Computed values

compound	space group	case	method	remark	result	measured
HfTi2N3	Immm	-	PET-OMAD-S (machine-learned potential)	-	formation energy -1.94 eV per atom	-
Mg2BrCl3	-	ultrathin sheet	WC	doubtful: it includes the strain energy of another functional's geometry	energy of mixing from MgCl2 and MgBr2 as such sheets 9.766 meV/atom	-
SiGe3	Cm	-	r2SCAN meta-GGA	-	density 4.443 g/cm³; mean distance to the nearest neighbour 2.403 Å; lattice constant a 14.34 Å; lattice constant b 3.969 Å; lattice constant c 6.507 Å; β of the conventional cell 96.80 °	-
HfZrO4	P-4m2	neutral Hf self-interstitial, pure-element reservoirs, 24-atom supercell	DFT (PBE)	doubtful: it includes the strain energy of another functional's geometry	formation energy 3.82 eV	-
α-cristobalite-like CO2	P41212	(001) surface, 9.9 Å film	r2SCAN meta-GGA	-	calculated smallest direct gap 6.436 eV	-
HfWNi4	-	(100) thin film, approximately 8 Å in thickness, {001}-oriented with respect to the parent tetragonal axes	DFT-LDA	-	density of states within about 0.2 eV of the Fermi level 0.906 states/eV per atom	-
WMoTe4	-	sheet	optB88-vdW	-	density of states within about 0.4 eV of the Fermi level 0.256 states/eV per atom	-
InGaS2	R3m	ultrathin sheet, 1L	PBE+D3(BJ)	doubtful	electron affinity 4.54 eV	-
Ni2Al5	P6_3/mmc	Fe-for-Ni substitution (9-fold site), 1 out of 8	SCAN	-	density of states within about 0.4 eV of the Fermi level 0.338 states/eV per atom	-
InGa3As4	R3m	neutral As-on-In antisite, 32-atom cell	DFT-LDA	-	net spin moment of the cell 0.001 μB; largest spin moment on one atom 0.000 μB	-
PtNiSi2	Pmn2_1	-	DFT (PBEsol)	doubtful	density of states at the Fermi level 0.250 states/eV per atom	-
LiRhO2	I41/amd	-	DFT (PBE)	-	calculated widest gap near the Fermi level 1.334 eV; calculated gap between filled and empty levels 1.334 eV	-
HfZrSn2S4Se4	C2/m	-	PBE+D3(BJ)	-	volume 23.6 Å³ per atom	-
A15 Nb3Ge	-	-	PW91	-	highest zone-centre vibration of the computed cell 202.4 cm⁻¹	-
rock-salt ZrN	Fm-3m	(110) surface, 4.8 Å film	DFT (PBEsol)	-	work function 3.22 eV	ZrN (Fm-3m): work function 3.9 eV
Mg2SnSiN4	I-4	Al-for-Si substitution, 1 out of 4	DFT (PBE)	-	lattice constant a 4.747 Å; lattice constant c 8.984 Å; mean distance from the doped site to its 4 nearest neighbours 1.893 Å; change in volume per atom 1.437 %	-
Hg	P6/mmm	neutral single vacancy (14-fold site), periodic cell with 27 atoms	DFT (PBEsol)	-	mean outward shift of the defect site's first shell of neighbours -0.042 Å; largest shift of a host atom 0.196 Å	-
NbN	I41md	(110) surface, 7.1 Å film	r2SCAN meta-GGA	-	mean distance to the nearest neighbour 2.135 Å; distance between the film's outermost nuclei 6.043 Å; shortest distance between two atoms 2.100 Å	-
Y4Pt4SnGe3	P-43m	-	MACE-MPA-0 (machine-learned potential)	-	volume 23.0 Å³ per atom	-
HfO2	Pca2_1	(100) face, 10.4 Å slab	revPBE	doubtful: the cells may differ in a second way, such as a distortion that only some of them made, so their differences needn't come from the stated change	electron affinity 2.91 eV	HfO2 (phase not stated): electron affinity 2.5 eV
Cd3SSeTe	Imm2	(100) face, 6.6 Å slab	DFT (PBE)	-	mean distance to the nearest neighbour 2.623 Å; distance between the film's outermost nuclei 5.093 Å; shortest distance between two atoms 2.531 Å	-
CuAl3	Pm-3m	-	DFT (PBE)	-	volume 15.2 Å³ per atom	-
NiZnAs2Te2	Pmn2_1	(100) face, 4.3 Å slab	DFT (PBEsol)	-	ionization energy 4.93 eV	-
Cd2MnS3	P3m1	-	SevenNet-l3i5+D3(BJ) (machine-learned potential)	not the ground state	bulk modulus 64 GPa	-
VCoSi	Pnma	(010) face, 3.5 Å slab	r2SCAN meta-GGA	-	work function 4.64 eV	-
Ba3SrF4I4	-	ultrathin sheet	DFT (PBEsol)	doubtful	electron affinity 2.68 eV	-
PbCdSeTe	R3m	(11-20) face, 6.5 Å slab	DFT (PBE)	-	calculated band gap 1.63 eV	-
MoSeTe	R3m	sheet, 2 layers	optB88-vdW	doubtful	electron affinity 3.67 eV	-
HfNbS4	P2/m	sheet, 4 layers	rev-vdW-DF2	-	cleavage energy 0.46 J/m²	-
Si2Sb3AsO14	P3	-	r2SCAN meta-GGA	-	formation energy -1.69 eV per atom	-
TaVO5	P2_1/m	(010) face, 3.7 Å slab	r2SCANh	-	calculated band gap 3.13 eV	-
4H-SiC	P63mc	(10-10) surface, 5.4 Å film, hydrogen-capped	PBE0@PBE	-	calculated band gap 4.88 eV	bulk SiC (4H, P63mc): band gap 3.26 eV (below 5 K)